LaTiNbO6 (Pna21) was studied in r²SCAN, where its net magnetization equals 0.00 Bohr magnetons per atom.
Ba₃MgTe₂F₄ (I4̄m2) was studied in r²SCAN, where its computed Kane energy E_P of the lowest direct interband transition equals 0.00 eV.
Sr₂Mg₂P₂Te (R3̄m) was studied in r2SCAN+rVV10, where its mean atomic volume equals 26.7 Å^3/atom.
LiSn (P2/m) was studied in PBEsol with the coupling to phonons, where its γ equals 1.99 mJ/(mol K²).
Within r²SCAN, BaMn₂Ge₂O₇ (Cmcm) is found to have a mean atomic volume of 15.9 Å^3/atom.
Within r²SCAN, chalcopyrite AgAlTe₂ is found to have a r2SCAN high-frequency relative permittivity of 7.62.
Within r²SCAN, HfMoB2 (Amm2) is found to have an electrical resistivity of a square nanowire 8 nm wide at 300 K (r2SCAN) of 35.8 μΩ·cm.
Within r²SCAN, TbTaRu₂ (Fm3̄m) is found to have a ρ of 13.01 g cm⁻³, an energy above the convex hull of competing phases of 90 meV per atom and a density of states at the Fermi energy of 0.17 per eV per atom.
Within PBE, Ti2RuSn (Fm-3m) is found to have a mean atomic volume of 16.9 Å^3/atom.
Within r²SCAN, RaZr₄S₈ (P2/m) is found to have a formation enthalpy of -1.94 eV/atom.
Within r2SCAN with spin-orbit coupling, GeTe₃I₂ (P3̄m1) is found to have an electronic band gap E_g at the r²SCAN+SOC level of 0.48 eV.
Within r2SCAN+rVV10, Li₅SbO₅ (C2/m) is found to have a ρ of 3.97 g cm⁻³, an energy above the convex hull of competing phases of 79 meV per atom and an atomization energy per atom of 4.28 eV/atom.
Na₂PdH₃ (Immm) was studied in PBEsol with the coupling to phonons, where its γ equals 2.26 mJ/(mol K²).
Within AMSET without the carriers' screening of phonons (r2SCAN's bands fitted to HSE06's, with spin-orbit coupling), orthorhombic SiP₂ (Pnma) (temperature: 300, bands: hse06, carriers: holes, doping: 19) is found to have a p-type Seebeck coefficient S (10¹⁹ cm⁻³, 300 K, AMSET) of 414 uV/K.
ErSc₃O₆ (Ia3̄) was studied in HSE06 (remark: 4f levels left out), where its computed lowest direct bandgap equals 5.51 eV.
Within r²SCAN, pyrite-type NiAs₂ is found to have an integrated solar absorptance A_sol of an optically flat surface of 41 %, a LSPR quality factor −ε′/ε″ (λ = 633 nm) of 0.00, a reflectivity at 633 nm of 60 %, a visible light transmission (VLT) at 10 nm film thickness of 11 %, a ΔR between polarizations at 633 nm of 0 points and a mean interband contribution to Im ε between 800 and 2500 nm of 27.7.
Within r²SCAN, Pt₂BiSb (P6̄m2) is found to have a phonon contribution to the resistivity at T = 300 K along the best-conducting axis of 14.79 μΩ·cm, an electrical resistivity anisotropy ratio (max/min) of 1.41, a phonon-limited resistivity at 77 K from the Ziman formula (r2SCAN) of 3.64 μΩ·cm, a r2SCAN relative temperature coefficient of the electron-phonon resistivity, d(ln ρ)/dT, at 300 K of 0.34 % per K, a r2SCAN Drude scattering time τ at 300 K of 6.4 fs and a plasma energy ħω_p (r2SCAN) of 6.83 eV.
Within PBEsol, Li6BaZn2 (P-3m1) is found to have a formation enthalpy of -0.03 eV/atom.
LaCd₂ (Imma) was studied in r²SCAN, where its formation enthalpy equals -0.41 eV/atom.
K2MgRuH6 (P-3m1) was studied in the Bethe-Salpeter equation (on r2SCAN's bands), where its S_1 exciton binding energy (BSE) equals 1.656 eV, its splitting between the lowest singlet and the lowest bright exciton equals 1194 meV, its offset above S_1 of the lowest singlet exciton that is not optically dark equals 1157 meV and its singlet–triplet exchange splitting of the lowest exciton equals 278.0 meV.
V₂IrB₂ (P4/mbm) was studied in r²SCAN, where its mean atomic volume equals 10.3 Å^3/atom.
Within r2SCAN+rVV10, Mn₃SnTe₄ (R3̄m) is found to have a mean atomic volume of 26.0 Å^3/atom.
Ba₂H₃Br (P3̄m1) was studied in r2SCAN+rVV10, averaged at 300 K, where its direction-averaged hole mass equals 0.48 m_0.
Within r2SCAN+rVV10, BaAcSb (I4/mmm) is found to have a formation enthalpy of -1.01 eV/atom.